one-shot HSE06 on r2SCAN+rVV10 orbitals and geometries run on a free-standing (100) film of 6 cation layers cut from β (C2/m) Ga2O3, indexed on a 12.2 × 3.0 × 5.8 Å cell, 2×1 cell, bare, doped with 1 Sc for Ga per 35 Å² cell, dopants in the middle layers (remark: not checked against measurements; the k-mesh can miss a band edge) finished: ionization potential (IP) at the face with the higher vacuum level = 8.18 eV, surface ionization potential on the side where the vacuum level lies lower = 8.03 eV, electron affinity E_ea of the termination with the higher vacuum energy = 4.19 eV, electron affinity of the surface with the lower vacuum level = 4.03 eV, calculated bandgap (counting any surface states) = 4.0 eV
r2SCAN run on amorphous mixed oxide of indium, gallium and zinc in the atomic proportions 3:2:1, Ga atom (with a share of the trapped electrons; neighbours O at 1.86, 1.88 and 1.95 Å; nearest metal Ga at 2.60 Å; 1.54 Å from the defect) at an O vacancy (charge 0; the missing O was bonded to 1 In and 2 Ga; nearest metals Ga at 1.5 Å, Ga at 1.7 Å, In at 2.7 Å, Ga at 3.3 Å and Zn at 3.6 Å) (remark: a learned potential made the glass) finished: Δn_s in the atomic sphere relative to the same atom without the defect = 0.09
PBEsol run on uncovered (110) face of tungsten, band of the Mo-O stretch of O bonded to Mo and two W (mixed with the symmetric W-O stretch of O bonded to Mo and two W; one mode per cell) at the reacting site before the step MoO2Cl* → MoO2* + Cl* (earlier: MoO2Cl2 dissociates at its bond to Cl), cell covering 1.1 square nanometres (remark: such values missed their lab check in r2SCAN+rVV10; other bonds also changed, which the equation doesn't show) finished: ν̃_harm = 538 cm^-1
LAK with a full core hole on r2SCAN geometries run on amorphous Ga-Zn oxide (Ga:Zn = 5:1), O atom (neighbours Ga at 1.82 Å (which has 4 O), Ga at 1.86 Å (3 O), Zn at 1.95 Å (3 O); 2.93 Å from the defect) at an O vacancy (charge 0; the missing O was bonded to 3 Ga; nearest metals Ga at 1.4 Å, Ga at 1.6 Å, Ga at 2.6 Å, Ga at 3.3 Å and Ga at 3.3 Å), 1 eV broadening, energy scale calibrated to ZnO's measured peak (remark: not checked against measurements; a learned potential made the glass; includes a lasting rearrangement of the glass) finished: O K-edge XAS peak cross-section (1st of 3 peaks) = 0.99 Mb, O K-edge XAS intensity at the top of peak 2 of 3 (as a cross section) = 1.03 Mb, peak absorption cross section σ_peak at the oxygen K edge (3rd peak out of 3) = 0.55 Mb